Calculated properties

crystal	case	functional	remark	isotropic hyperfine interaction with the oxygen-17 nucleus [MHz]	anisotropic part b of the ¹⁷O hyperfine interaction (A∥ = a_iso + 2b) [MHz]
baddeleyite-type HfO2	Ba–C complex (BaHf–CO), charge +1, spin 1/2, on the O site with 3 Hf at a mean 2.08 Å, about C1 symmetry, nucleus: O with 1 C at 1.42 Å and 3 Hf at 2.21 to 2.35 Å, 1.42 Å from the atom with the most spin	r2SCAN on HSE06 geometries	this charge is never the stable one; in a test radical the isotropic part was over 25% off the all-electron value	-23.0	-13.6